Ga3AlP4 (P-43m), Ir on Al's site, an ordered alloy by DD-RSH-CAM (remark: a charge may not be stable) -> highest stable charge 2 e, lowest stable charge -2 e